| compound | symmetry | functional | result |
|---|---|---|---|
| Er5Ge3C | #193 | r²SCAN | imaginary dielectric function ε_2 (interband only) at 0.5 eV 23; imaginary dielectric function ε_2 (interband only) at 0.75 eV 16; imaginary dielectric function ε_2 (interband only) at 1 eV 22; imaginary dielectric function ε_2 (interband only) at 1.25 eV 28; imaginary dielectric function ε_2 (interband only) at 1.5 eV 18; imaginary dielectric function ε_2 (interband only) at 2 eV 13 |
| NaPtPb2 | Cmcm | r²SCAN | imaginary dielectric function ε_2 (interband only) at 0.5 eV 53; imaginary dielectric function ε_2 (interband only) at 0.75 eV 52; imaginary dielectric function ε_2 (interband only) at 1 eV 36; imaginary dielectric function ε_2 (interband only) at 1.25 eV 26; imaginary dielectric function ε_2 (interband only) at 1.5 eV 21; imaginary dielectric function ε_2 (interband only) at 2 eV 14 |
| Ti2Ta2VB6 | #65 | r²SCAN | imaginary dielectric function ε_2 (interband only) at 0.5 eV 62; imaginary dielectric function ε_2 (interband only) at 0.75 eV 46; imaginary dielectric function ε_2 (interband only) at 1 eV 38; imaginary dielectric function ε_2 (interband only) at 1.25 eV 34; imaginary dielectric function ε_2 (interband only) at 1.5 eV 25; imaginary dielectric function ε_2 (interband only) at 2 eV 19 |
| Ca3LaSe4 | #139 | r²SCAN+rVV10 | imaginary dielectric function ε_2 (interband only) at 3 eV 0.23; imaginary dielectric function ε_2 (interband only) at 5 eV 7.4 |